Calculated properties

rock-salt CaO
functional: r²SCAN+rVV10
splitting between the lowest and next conduction bands at the conduction band minimum: 4.76 eV
minimum energy spacing between the highest and second-highest valence bands near the band edge: 0.00 eV
hole effective mass in the lightest direction: 1.39 m_0
hole effective mass in the heaviest direction: 1.39 m_0
depth of the highest opposite-spin valence state below the valence band maximum: 0.00 eV
vertical energy spacing from the valence band edge to the next band below: 0.00 eV

8H-SiC
functional: DFT (r2SCAN)
splitting between the lowest and next conduction bands at the conduction band minimum: 0.35 eV
minimum energy spacing between the highest and second-highest valence bands near the band edge: 0.00 eV
hole effective mass in the lightest direction: 1.15 m_0
hole effective mass in the heaviest direction: 1.49 m_0
depth of the highest opposite-spin valence state below the valence band maximum: 0.00 eV
vertical energy spacing from the valence band edge to the next band below: 0.00 eV
expt.: SiC (phase not stated): hole mass 1 m_e (mean value)